Au3Pd (space group I4/mmm) / GGA-PBEsol / elastic modulus C<sub>13</sub> 177.1 GPa / elastic modulus C<sub>33</sub> 205.7 GPa / elastic modulus C<sub>44</sub> 60.63 GPa / Voigt-Reuss-Hill Poisson ratio ν<sub>VRH</sub> 0.417 / speed of sound (longitudinal, polycrystalline) 3.563 km s⁻¹ / aggregate shear-wave velocity V<sub>S</sub> 1.344 km s⁻¹
trigonal Rh<sub>2</sub>Au (space group P-3m1, trigonal) / r²SCAN (remark: doubtful) / elastic modulus C<sub>13</sub> 146.1 GPa
tetragonal WRhNi<sub>2</sub> (space group P4/mmm, tetragonal), on the lattice of TaRhNi2 / HSE06 / elastic modulus C<sub>13</sub> 173.3 GPa / elastic modulus C<sub>33</sub> 302.5 GPa / elastic modulus C<sub>44</sub> 143.7 GPa / maximum atom-resolved spin moment 0.567 μB / Voigt-Reuss-Hill Poisson ratio ν<sub>VRH</sub> 0.358 / speed of sound (longitudinal, polycrystalline) 4.885 km s⁻¹
tetragonal TiCr<sub>2</sub>Pt<sub>9</sub> (space group P4/mmm, tetragonal) / GGA-PBEsol / elastic modulus C<sub>13</sub> 202.8 GPa / elastic modulus C<sub>33</sub> 374.5 GPa / elastic modulus C<sub>44</sub> 135.9 GPa / maximum atom-resolved spin moment 2.826 μB / Voigt-Reuss-Hill Poisson ratio ν<sub>VRH</sub> 0.311 / speed of sound (longitudinal, polycrystalline) 4.771 km s⁻¹
VCu3 (space group P63/mmc), on the lattice of VPd3 / r²SCAN / elastic modulus C<sub>13</sub> 26.64 GPa / elastic modulus C<sub>33</sub> 126.3 GPa / elastic modulus C<sub>44</sub> 28.94 GPa / maximum atom-resolved spin moment 2.412 μB / Voigt-Reuss-Hill Poisson ratio ν<sub>VRH</sub> 0.298 / speed of sound (longitudinal, polycrystalline) 3.764 km s⁻¹
rhombohedral NaRhS<sub>2</sub> (space group R-3m, rhombohedral) / GGA-PBEsol / elastic modulus C<sub>13</sub> 44.24 GPa / elastic modulus C<sub>33</sub> 78.98 GPa / elastic modulus C<sub>44</sub> 28.92 GPa / Voigt-Reuss-Hill Poisson ratio ν<sub>VRH</sub> 0.286 / speed of sound (longitudinal, polycrystalline) 5.146 km s⁻¹ / aggregate shear-wave velocity V<sub>S</sub> 2.819 km s⁻¹
hexagonal KYbSe<sub>2</sub> (space group P6<sub>3</sub>/mmc, hexagonal) / GGA-PBEsol / elastic modulus C<sub>13</sub> 22.23 GPa / elastic modulus C<sub>33</sub> 71.53 GPa / elastic modulus C<sub>44</sub> 24.43 GPa / Voigt-Reuss-Hill Poisson ratio ν<sub>VRH</sub> 0.240 / speed of sound (longitudinal, polycrystalline) 3.666 km s⁻¹ / aggregate shear-wave velocity V<sub>S</sub> 2.144 km s⁻¹
tetragonal Nb<sub>2</sub>Al (space group I4/mmm, tetragonal), on the lattice of Nb2In / r²SCAN / elastic modulus C<sub>13</sub> 57.00 GPa / elastic modulus C<sub>33</sub> 131.4 GPa / elastic modulus C<sub>44</sub> 64.13 GPa / Voigt-Reuss-Hill Poisson ratio ν<sub>VRH</sub> 0.281 / speed of sound (longitudinal, polycrystalline) 5.132 km s⁻¹ / aggregate shear-wave velocity V<sub>S</sub> 2.830 km s⁻¹
tetragonal Mn<sub>5</sub>SeTe<sub>4</sub> (space group I-4m2, tetragonal) / GGA-PBEsol (remark: not the ground state) / elastic modulus C<sub>13</sub> 30.51 GPa / elastic modulus C<sub>33</sub> 42.76 GPa / elastic modulus C<sub>44</sub> 13.76 GPa / maximum atom-resolved spin moment 4.368 μB / Voigt-Reuss-Hill Poisson ratio ν<sub>VRH</sub> 0.367 / speed of sound (longitudinal, polycrystalline) 3.116 km s⁻¹
TaAg (space group P4/mmm) / HSE12s / elastic modulus C<sub>13</sub> 122.7 GPa / elastic modulus C<sub>33</sub> 219.6 GPa / elastic modulus C<sub>44</sub> 95.55 GPa / Voigt-Reuss-Hill Poisson ratio ν<sub>VRH</sub> 0.364 / speed of sound (longitudinal, polycrystalline) 4.051 km s⁻¹ / aggregate shear-wave velocity V<sub>S</sub> 1.873 km s⁻¹
tetragonal Ba<sub>2</sub>InO<sub>3</sub>Br (space group P4/nmm, tetragonal) / r²SCAN / elastic modulus C<sub>13</sub> 33.58 GPa / elastic modulus C<sub>33</sub> 58.59 GPa / elastic modulus C<sub>44</sub> 30.97 GPa / Voigt-Reuss-Hill Poisson ratio ν<sub>VRH</sub> 0.258 / speed of sound (longitudinal, polycrystalline) 4.077 km s⁻¹ / aggregate shear-wave velocity V<sub>S</sub> 2.328 km s⁻¹
Ba2OsN2 (space group I4/mmm) / r²SCAN / elastic modulus C<sub>13</sub> 40.56 GPa / elastic modulus C<sub>33</sub> 129.9 GPa / elastic modulus C<sub>44</sub> 16.89 GPa / Voigt-Reuss-Hill Poisson ratio ν<sub>VRH</sub> 0.315 / speed of sound (longitudinal, polycrystalline) 3.733 km s⁻¹ / aggregate shear-wave velocity V<sub>S</sub> 1.941 km s⁻¹
Bi2S2Se (space group R3m) / rev-vdW-DF2 / elastic modulus C<sub>13</sub> 21.06 GPa / elastic modulus C<sub>33</sub> 37.78 GPa / elastic modulus C<sub>44</sub> 21.70 GPa / Voigt-Reuss-Hill Poisson ratio ν<sub>VRH</sub> 0.241
trigonal KZnCoH<sub>6</sub> (space group P312, trigonal) / r²SCAN / elastic modulus C<sub>13</sub> 16.42 GPa / elastic modulus C<sub>33</sub> 54.40 GPa / elastic modulus C<sub>44</sub> 11.95 GPa / Voigt-Reuss-Hill Poisson ratio ν<sub>VRH</sub> 0.285 / speed of sound (longitudinal, polycrystalline) 4.849 km s⁻¹ / aggregate shear-wave velocity V<sub>S</sub> 2.658 km s⁻¹
hexagonal ScSe (space group P6<sub>3</sub>/mmc, hexagonal) / GGA-PBEsol / elastic modulus C<sub>13</sub> 80.19 GPa / elastic modulus C<sub>33</sub> 153.5 GPa / elastic modulus C<sub>44</sub> 81.93 GPa / Voigt-Reuss-Hill Poisson ratio ν<sub>VRH</sub> 0.263 / speed of sound (longitudinal, polycrystalline) 5.546 km s⁻¹ / aggregate shear-wave velocity V<sub>S</sub> 3.145 km s⁻¹
tetragonal Rb<sub>2</sub>CdSiTe<sub>4</sub> (space group I-42m, tetragonal) / r²SCAN / elastic modulus C<sub>13</sub> 8.15 GPa / elastic modulus C<sub>33</sub> 53.12 GPa / elastic modulus C<sub>44</sub> 7.85 GPa / Voigt-Reuss-Hill Poisson ratio ν<sub>VRH</sub> 0.272 / speed of sound (longitudinal, polycrystalline) 2.572 km s⁻¹ / aggregate shear-wave velocity V<sub>S</sub> 1.439 km s⁻¹
tetragonal RuSi<sub>2</sub> (space group P4/mmm, tetragonal) / r²SCAN / elastic modulus C<sub>13</sub> 109.6 GPa / elastic modulus C<sub>33</sub> 433.0 GPa / elastic modulus C<sub>44</sub> 95.92 GPa / Voigt-Reuss-Hill Poisson ratio ν<sub>VRH</sub> 0.254 / speed of sound (longitudinal, polycrystalline) 7.459 km s⁻¹ / aggregate shear-wave velocity V<sub>S</sub> 4.283 km s⁻¹
rhombohedral RaSnH<sub>6</sub> (space group R-3, rhombohedral) / GGA-PBEsol / elastic modulus C<sub>13</sub> 2.44 GPa / elastic modulus C<sub>33</sub> 126.5 GPa / elastic modulus C<sub>44</sub> 6.37 GPa / Voigt-Reuss-Hill Poisson ratio ν<sub>VRH</sub> 0.269 / speed of sound (longitudinal, polycrystalline) 3.087 km s⁻¹ / aggregate shear-wave velocity V<sub>S</sub> 1.735 km s⁻¹
trigonal Mn<sub>2</sub>SeTe (space group P3m1, trigonal) / GGA-PBEsol (remark: not the ground state) / elastic modulus C<sub>13</sub> 33.36 GPa / elastic modulus C<sub>33</sub> 64.51 GPa / elastic modulus C<sub>44</sub> 9.75 GPa / maximum atom-resolved spin moment 4.388 μB / Voigt-Reuss-Hill Poisson ratio ν<sub>VRH</sub> 0.382 / speed of sound (longitudinal, polycrystalline) 3.410 km s⁻¹
trigonal InGa<sub>2</sub>Al<sub>3</sub>P<sub>6</sub> (space group P3m1, trigonal) / WC / elastic modulus C<sub>13</sub> 42.60 GPa / elastic modulus C<sub>33</sub> 172.2 GPa / elastic modulus C<sub>44</sub> 34.78 GPa / Voigt-Reuss-Hill Poisson ratio ν<sub>VRH</sub> 0.279 / Vickers hardness H<sub>V</sub> from an empirical formula 6.508 GPa / speed of sound (longitudinal, polycrystalline) 6.443 km s⁻¹
trigonal HfVSe<sub>3</sub>Te (space group P3m1, trigonal) / rVV10 / elastic modulus C<sub>13</sub> 12.85 GPa / elastic modulus C<sub>33</sub> 43.46 GPa / elastic modulus C<sub>44</sub> 12.08 GPa / maximum atom-resolved spin moment 1.274 μB / Voigt-Reuss-Hill Poisson ratio ν<sub>VRH</sub> 0.269
tetragonal Fe<sub>7</sub>Co (space group I4/mmm, tetragonal) / r²SCAN / elastic modulus C<sub>13</sub> 157.6 GPa / elastic modulus C<sub>33</sub> 235.4 GPa / elastic modulus C<sub>44</sub> 106.6 GPa / maximum atom-resolved spin moment 2.813 μB / M<sub>orb</sub> for the most magnetic atomic species 0.040 μB / Voigt-Reuss-Hill Poisson ratio ν<sub>VRH</sub> 0.320
rhombohedral Sc<sub>2</sub>SSe<sub>2</sub> (space group R3m, rhombohedral) / r²SCAN+D3(BJ) / elastic modulus C<sub>13</sub> 13.69 GPa / elastic modulus C<sub>33</sub> 47.24 GPa / elastic modulus C<sub>44</sub> 12.25 GPa / Voigt-Reuss-Hill Poisson ratio ν<sub>VRH</sub> 0.246
Rb2NaP (space group P63/mmc) / r²SCAN / elastic modulus C<sub>13</sub> 9.88 GPa / elastic modulus C<sub>33</sub> 21.62 GPa / elastic modulus C<sub>44</sub> 10.30 GPa / Voigt-Reuss-Hill Poisson ratio ν<sub>VRH</sub> 0.244 / speed of sound (longitudinal, polycrystalline) 3.302 km s⁻¹ / aggregate shear-wave velocity V<sub>S</sub> 1.921 km s⁻¹